Computed values

rVV10 run on MoTaSe4 in P-6m2 (remark: without LO-TO splitting) finished: top optical phonon = 318 cm-1